Calculated properties

With PW91, we obtain for InAlO3 [R3m] an electron effective mass of 0.25 electron masses.

With vdW-DF-C09, we obtain for wurtzite CdSe [P63mc] a formation energy of -0.53 eV per atom. As measured, it has a formation enthalpy of -143.1 kJ/mol, or -0.74157 eV/atom (α, 298 K).

Calculations on cubic boron arsenide [F-43m] (+2.4% strain applied along the [111] axis) with PBEsol yield an energy relative to the unstrained cell of 7.727 meV/atom and a uniaxial stress, positive in tension of 7.508 GPa.

With PBEsol, we obtain for AlN [F-43m] a density of 3.248 g/cm³, a mean distance to the nearest neighbour of 1.895 Å, a lattice constant a of 4.376 Å and a mean distance from the Al site to its 4 nearest neighbours of 1.895 Å. Experimentally, it has a = 4.38 Å (zincblende, metastable polytype). Experimentally, AlN (wurtzite, P63mc) has a density of 3.26 g/cm³ (300 K).